Calculated properties

AuCl3 (P21/c), at 8 GPa by evGW0@PBEsol -> calculated electronic band gap 2.52 eV
Cd₃STe₂ (Imm2), under biaxial strain of -1% in the (001) plane by WC -> calculated electronic band gap 0.56 eV
HfIrPd (Cmcm) by HISS -> calculated electronic band gap 0.00 eV
SnGa₄S₇ (Pc), under biaxial strain of +1% in the (001) plane by HSE06 -> calculated electronic band gap 3.16 eV [measured: unstrained SnGa4S7 (monoclinic, Pc): band gap = 3.1 eV]
B₆P₅As (Cm), [001]–[010] shear strain: +1.12% by GW (G0W0 from HSE06) -> calculated electronic band gap 1.95 eV
Hg₃ZnS₃Te (Pm) by PBEsol+D3(BJ) -> calculated electronic band gap 0.00 eV
Zr₂Pt₂GaBi (I4̄2d), under biaxial strain of -1% in the (110) plane by HSE06 -> calculated electronic band gap 1.23 eV
Ti₂V₄MoWC₄ (Cm) by HSE06 -> calculated electronic band gap 0.00 eV
B₄P₃As (Amm2) by GGA-PBEsol -> calculated electronic band gap 1.00 eV
KAlSe₂ (I4/mcm), under biaxial strain of +2.4% in the (001) plane by B3LYP -> calculated electronic band gap 4.22 eV
Ni5In3 (Cmmm), +1.6% biaxial strain in the (010) plane by HSE06 -> calculated electronic band gap 0.00 eV
RuRhCo₆ (Pmm2) by GGA-PBEsol -> calculated electronic band gap 0.00 eV
Pd₂AuTl (Pm3̄m) by WC -> calculated electronic band gap 0.00 eV
MnPtRh₂ (P4/mmm), P = 2.5 GPa by HSE06 -> calculated electronic band gap 0.00 eV
C₁₂H₁₆Cl₂AuN₄O₂ (P1̄), P = 8 GPa by BEEF-vdW -> calculated electronic band gap 0.00 eV
CrRu₃ (Pmmn) by r²SCAN -> calculated electronic band gap 0.00 eV